With r2SCAN meta-GGA, we obtain for the (100) surface of YSc4AlN6 in C2/m (9.5 Å film) (remark: doubtful: the cell's symmetry or starting geometry may have kept it from a lower structure) a surface energy of 2.74 J/m^2.